Simulation summary

AlN(0001) with θ(NH2) = 0.75 and θ(NH3) = 0.25 per top-layer Al atom, tricarbonyl(cycloheptatriene)molybdenum adsorbed, surface cell area 1.00 nm² by transition-state theory on optB88-vdW//r2SCAN+rVV10 (remark: not checked against measurements; the polar slab has an unscreened field) => Arrhenius activation energy of molecular desorption (250 °C) 0.71 eV, log10 of the rate constant of molecular desorption in s⁻¹ (150 °C) 9.2, log10 of the rate constant of molecular desorption in s⁻¹ (250 °C) 10.9, log10 of the rate constant of molecular desorption in s⁻¹ (350 °C) 12.0, log10 of the rate constant of molecular desorption in s⁻¹ (450 °C) 12.7
β-silicon nitride (#176), Ga atom occupying a Si lattice site, total spin moment of 1 μB in the 0 charge state and 0 μB in the -1 charge state by r2SCAN (remark: this method missed its lab check) => transition level above valence band (0/-1) 0.21 eV, transition level below conduction band (0/-1) 4.78 eV
(La, H) co-doped rutile TiO2 (1 Ti-site La and 1 interstitial H in 16 f.u.), lowest-energy configuration found, relaxed to zero stress, space group P1, ideal rutile axes with a ≤ b, single domain at 0 K and constant strain by r2SCAN+rVV10 with PBEsol's Born charges and ε∞ (remark: this method missed its lab check; the rutile cell is partly reconstructed; the rutile cell can't hold a distortion that may lower it; seems to include a switch that may be irreversible; the cell is polar, so this may be a frozen ferroelectric's response; undoped rutile TiO2 comes out much too soft) => permittivity between fields of ±1 MV/cm (along c) 284, polarization induced by 1 MV/cm (along c, in the stiffer sense) 15.87 μC/cm², energy density stored at 1 MV/cm (along c, in the stiffer sense) 7.21 J/cm³, polarization induced by 1 MV/cm (along c, in the softer sense) 34.32 μC/cm², energy density stored at 1 MV/cm (along c, in the softer sense) 14.04 J/cm³
amorphous InGaZnO4 of low density (5.53 g/cm³), Ga atom (bonded to 4 O; 2.48 Å from the defect) at an O vacancy (charge +2; the missing O was bonded to 1 In and 2 Ga; nearest metals In at 2.3 Å, Ga at 2.5 Å, Zn at 2.9 Å, Ga at 3.1 Å and Ga at 3.5 Å) by LAK on r2SCAN geometries (remark: such values missed their lab check; a learned potential made the glass) => quadrupole coupling C_Q of ⁷¹Ga 19.4 MHz
polar orthorhombic (Pca21) Hf0.5Zr0.5O2 with Ti on 6.25% of the cation sites, (111) film, in-plane biaxial strain -3%, a single quasi-random Hf15Zr15Ti2O64 configuration, best (lowest) unconstrained path found for reversing P in 32 f.u. by PBEsol (remark: not checked against measurements; the path passes a structure below both polar states) => switching barrier 15.3 meV per formula unit
structurally distorted (100)-oriented cubic TaN with a bare surface, Cl atom (bonded to Al, and to Ta of the surface; one of 2 alike) of intact adsorbed AlCl3, adsorbed at a surface density of 0.65 × 10¹⁴ per cm² by PBEsol ΔSCF on r2SCAN+rVV10 geometries (remark: its lab check passed, but had no case like this; the thin slab distorts; the surface is metastable, as it has a lower form; the slab is probably too thin, so it may be 0.4 eV off) => core-level Cl 2p3/2 binding energy (from the Fermi level, calibrated to one measured line) 200.39 eV
amorphous In-Ga-Zn-O (In:Ga:Zn = 2:1:2), Zn atom (neighbours O at 1.93, 2.01 and 2.03 Å; H at 1.67 Å; nearest metal Zn at 2.74 Å; 1.67 Å from the defect) at an O vacancy holding one H (charge +1; as H on metal; the missing O was bonded to 1 In, 1 Ga and 2 Zn; nearest metals Zn at 2.0 Å, Zn at 2.0 Å, Ga at 2.2 Å, In at 2.9 Å and Zn at 3.1 Å) by r2SCAN (remark: such values missed their lab check; a learned potential made the glass; includes a lasting rearrangement of the glass) => quadrupole coupling C_Q of ⁶⁷Zn 23.0 MHz, field-gradient asymmetry η 0.34
Ir(111) surface with a 1/4 ML (2×2) oxygen overlayer in fcc hollow sites, Si atom (in H4NSi3; bonded to H and N, and to 2 Ir of the surface) of reacted trisilylamine (split into H4NSi3 (on Ir and O) and 5 × H (on Ir)), adsorbed at a surface density of 0.98 × 10¹⁴ per cm² by r2SCAN on r2SCAN+rVV10 geometries (remark: other products may be lower) => Bader charge of Si (ground state) 2.42 e, Bader charge of Si (with the core hole, counting its charge) 1.31 e, adsorbate's gain of Bader electrons with the core hole (which overstates the charge transfer) 1.71
amorphous ternary oxide containing indium and gallium in a mole ratio of 3 to 1, O atom (bonded to 2 In and 1 Ga; 3.39 Å from the defect) at an O vacancy holding one H (charge +1; as H on metal; the missing O was bonded to 2 In and 1 Ga; nearest metals Ga at 1.8 Å, In at 2.6 Å, In at 2.6 Å, Ga at 2.9 Å and In at 3.6 Å) by HSE06 on r2SCAN geometries (remark: such values missed their lab check; a learned potential made the glass) => quadrupole coupling C_Q of ¹⁷O 4.83 MHz
amorphous SiO2 with 4.1 OH per 100 Å² of surface, reaction [C2H3O2]* + Ru(EtCp)(dmpd) → dmpd* + [C2H3O2]Ru(EtCp) (Ru(EtCp)(dmpd) = (2,4-dimethylpentadienyl)(ethylcyclopentadienyl)ruthenium) at a full inhibitor layer of acetic acid (bound by AcOH + OH* → C2H3O2* + H2O; 3.4 per nm²), less one molecule per cell,, surface cell area 1.45 nm² by ωB97M-V//r2SCAN+rVV10 (remark: not checked against measurements; a higher saddle may lie on the way; from a constrained structure, not a true saddle; one patch of a glass that a learned potential made; the slab has a lower form) => transition-state energy (relative to the separated reactants) 3.42 eV, activation barrier (from the adsorbed state) 4.31 eV
fluorinated monoclinic HfO2(001), with 7.6 bridging F per nm², etch step *HfF2 + HF(g) → *HfF2-F + H (on 1 O) (HF splitting its H-F bond), 1.06 nm² cell by RPBE//r2SCAN+rVV10 (remark: not checked against measurements; the surface is metastable, as it has a lower form) => reaction energy (from the separated reactants to the product) -0.99 eV
surface reaction H2O_ads → OH_ads + H_ads on NiSi(111), Ni/Si termination by rev-vdW-DF2 (remark: not checked against measurements) => reaction energy (each species adsorbed separately) -1.40 eV
reaction Ti(C6H6)2(g) + 2 SiH3CH3(g) → TiSi2(s) + 7/3 C6H6(g) + 5 H2(g) by rev-vdW-DF2 (remark: this method missed its lab check, putting depositions too far uphill) => electronic reaction energy -0.33 eV, reaction free energy with each gas at 1 bar (200 °C) -2.93 eV, reaction free energy with each gas at 1 bar (300 °C) -3.38 eV, reaction free energy with each gas at 1 bar (400 °C) -3.84 eV
pristine rhodium (111) substrate, Hf atom (in C6H18HfN3; bonded to 3 N, and to 3 Rh of the surface) of the adsorbed product of the step Hf(NMe2)4 → Hf(NMe2)3* + NMe2*, adsorbed at a surface density of 1.01 × 10¹⁴ per cm² by r2SCAN ΔSCF on r2SCAN+rVV10 geometries (remark: its lab check passed, but had no case like this; its calibration, in a metal, may not carry over; the product may have lower forms; less sure for a transition metal in a compound) => core-level Hf 4f7/2 binding energy (from the Fermi level, calibrated to one measured line) 14.98 eV
surface decomposition of SiHF3* to SiF3* + H* on the Si termination of tetragonal-phase WSi2(112) by RPBE//rev-vdW-DF2 => activation barrier from the adsorbed reactant 0.69 eV, energy of the transition state relative to the gas-phase reactant 0.79 eV
3C-SiC (F-43m), Be on Si's site, charge -1, 1 unpaired electron, no free-carrier scattering, 1e20 defects/cm³ by PBEsol (partly with r2SCAN force constants) + T-matrix and Boltzmann transport (remark: the same calculation in r2SCAN missed its lab check on dopants that give free carriers; the defect's scattering is probably a little low; leaves out scattering by the defect's spin or reorientation; may not be converged in the phonon mesh; from a small supercell, whose images affect the defect strongly; sensitive to a small gap between the defect's levels) => lattice thermal conductivity at 300 K (with only the defect's force-constant change) 253 W/(m K)
Si dangling bond with two Ge back bonds and one O back bond near the interface between a HfO2/SiO2 stack and Si0.75Ge0.25(001) strained to the Si lattice constant, 0.4 Å into the Si0.75Ge0.25 from interface 4, the lower (001) face of Si0.75Ge0.25 against SiO2, total charge 0, reaction: among the atoms of Si• + H2S, a step that breaks Hf-S and forms Si-S and Hf-H by HISS (remark: one path at one site in one model; a more direct path may be much lower; not checked against measurements) => energy of the transition state relative to the neutral dangling bond alone and H2S in the gas 0.33 eV
SiH4(ads) on NbSi2(10-12) with Si termination by rev-vdW-DF2 (remark: some starts fell apart, so it may be short-lived) => zero-point energy change on adsorption 0.02 eV, net Bader charge on the adsorbate -0.48 e, work function change on adsorption (one adsorbate per 1.53 nm²) -0.11 eV, highest harmonic wavenumber of the adsorbate 2091 cm-1
Co native oxide surface model: wurtzite CoO(0001), 5.7 OH/nm², all bridging, tetraisopropoxohafnium adsorbed, surface cell area 1.40 nm², p = 10 Pa by transition-state theory on HSE06-D3(BJ)//r2SCAN+rVV10 (remark: not checked against measurements; includes a rearrangement of the surface) => log10 of the equilibrium fractional coverage by the intact molecule, ignoring reactions (250 °C) 0.0
aqueous reaction between HF and SiCl(OH)2-Cl that breaks the Si–Cl bond, 3 additional explicit water molecules, 1 M etchant, associative mechanism by ωB97M-V/SMD//B3LYP-D4 (remark: this method missed its lab check) => electronic energy of the reactant complex relative to the separated reactants -34.3 kJ/mol, electronic energy of the first transition state relative to the separated reactants (Si-F forms and 2 H transfers) -10.1 kJ/mol, electronic energy of the intermediate relative to the separated reactants (adduct) -61.6 kJ/mol, electronic energy of the second transition state relative to the separated reactants (Si-Cl breaks) -62.4 kJ/mol, electronic energy of the product complex relative to the separated reactants -92.9 kJ/mol
fluorosilicate glass (SiOF) with 7% F (modelled as Si36F8O68), one H2 molecule, at one cell's bottleneck, in a ring of 8 Si and 8 O atoms, centred 2.4 Å from the nearest atom of the undisturbed glass, closest contact H to O 2.51 Å by r2SCAN+rVV10 (remark: not checked against measurements; the glass is a bond-switching model) => barrier to permeation (highest point of the easiest path through the glass, relative to the free gas) 0.11 eV, barrier to diffusion (highest point of the easiest path through the glass, relative to the lowest site) 0.23 eV, zero-point correction to the barrier to permeation 0.07 eV
Al2Sc (Fd-3m), stoichiometric crystal by RPBE + transition-state theory with r2SCAN vibrations (remark: the same calculation in r2SCAN missed its lab check on diffusion in compounds; a lower path may exist) => Arrhenius activation energy at 300 °C of the net-transport (not tracer) diffusivity of whole formula units 2.66 eV, log10 of the net-transport (not tracer) diffusivity of whole formula units in cm²/s at 100 °C -36.7, log10 of the net-transport (not tracer) diffusivity of whole formula units in cm²/s at 300 °C -24.2, log10 of the net-transport (not tracer) diffusivity of whole formula units in cm²/s at 400 °C -20.7
single P-for-Al substitution 4.2 Å under the mixed Al–Ru termination of RuAl(110) by r2SCAN+rVV10 on rescaled rev-vdW-DF2 geometries (remark: the same calculation in rev-vdW-DF2 missed its lab check on pure metals; the slab may have a lower magnetic state) => substitution energy (P taken from gaseous PH3 minus 3/2 H2, Al returned to solid Al) -0.31 eV
gas-phase DI process e⁻ + TaF5(C2H4) → 2e⁻ + TaF5⁺ + C2H4 by B2GP-PLYP-D3(BJ)//ωB97X-D3(BJ) (remark: not checked against measurements) => thermochemical threshold energy at 0 K 13.85 eV
Cu (copper) (#225), N_i–S_Cu defect pair, 108-atom host supercell, defects separated by 2.74 Å, no host atom adjacent to both, 5 copper atoms next to the nitrogen by r2SCAN => change in the relaxation volume on pairing 2.7 Å³, largest displacement of a host atom 0.32 Å, Bader charge of N -1.12 e, shortest N-Cu distance 1.84 Å, Bader charge of S -0.70 e, shortest S-Cu distance 2.24 Å
wurtzite ZnO with Hf on 4.17% of the cation sites and compensating vacancies on 4.17% of the cation sites, stress-free, one quasi-random Zn44Hf2O48 cell by LDA (remark: not checked against measurements) => static permittivity perpendicular to c (at fixed strain) 9.54, static permittivity along c (at fixed strain) 11.19
interstitial W in amorphous Ta50Si20N30, inserted into the largest voids, then relaxed, average over sites by PBEsol on r2SCAN geometries (remark: not checked against measurements; a learned potential made the glass; the glass settled further at some sites) => solution energy (against bulk W) 0.80 eV
bond scission of adsorbed SiF3CH3 that gives CH3* and SiF3* on the Si-terminated (111) surface of NiSi2 by optB88-vdW//rev-vdW-DF2 (remark: the same calculation in rev-vdW-DF2 missed its lab check) => activation barrier from the adsorbed reactant 1.81 eV, energy of the transition state relative to the gas-phase reactant 1.45 eV
GaAs (F-43m), recoiling As atom, bonded to 4 Ga, 144-atom cell at 0 K, kicked along [0.32 -0.48 1], 26° from pointing at a bonded neighbour, on a line that passes 1.1 Å from the Ga atom 2.2 Å ahead, one trajectory after a recoil of 17.2 eV by r2SCAN (remark: not checked against measurements) => energy stored in the relaxed damage 5.30 eV
Hacac adsorbed on Al/Co-terminated CoAl(110), Hacac: acetylacetone (enol) by rev-vdW-DF2 => shortest bond from adsorbate C to surface Co 1.98 Å, shortest bond from adsorbate O to surface Al 1.99 Å, shortest bond from adsorbate O to surface Co 2.02 Å, longest C-C bond length within the adsorbate 1.51 Å, longest C-O bond length within the adsorbate 1.47 Å
otherwise H-terminated Si(001)-(2×1) with rebonded SB steps, reaction SiHCl3(g) → SiCl3* + H* (dissociative adsorption) at the two atoms of the upper terrace's last dimer (bare Si and bare Si), 4.73 nm² supercell by transition-state theory on HSE06-D3(BJ)//r2SCAN+rVV10 (remark: r2SCAN+rVV10 missed its lab check on barriers) => log10 of the rate constant of crossing the barrier in s⁻¹ (from the adsorbed state, 800 °C) 9.9, log10 of the rate constant of crossing the barrier in s⁻¹ (from the adsorbed state, 1000 °C) 10.2
zincblende SiGe, Hg atom occupying a Si lattice site, atomically ordered alloy, net magnetization 2 μB/cell (q = 0), 1 μB/cell (q = -1) by DD-r2SCAN (remark: the spin is unsure; such values missed their lab check) => vertical emission energy if radiative (electron capture at charge 0) 0.66 eV, vertical photoionization energy (electron release from charge -1) 0.83 eV, vertical emission energy if radiative (hole capture at charge -1) 0.26 eV, vertical photoionization energy (hole release from charge 0) 0.44 eV